When BaSc2OF6 [P4/mbm] is calculated with r2SCAN, the modulus of rigidity (G) is 40 GPa and the Young modulus is 106 GPa. We ran r2SCAN on orthorhombic NiSi₂P₃ [No. 44] and found that its modulus of rigidity (G) is 62 GPa and its Young modulus is 158 GPa.